Within PBEsol, Pb6YSr [Fm-3m, no. 225] is found to have an E_f of -0.37 eV/atom.